Simulation summary

PET-OMAD-S (machine-learned potential) predicts that AlZrCN [#123] (-0.75% (001) biaxial strain) has an elastic strain energy of 2.273 meV/atom and a ⟨σ_∥⟩ (tension positive) of -4.483 GPa.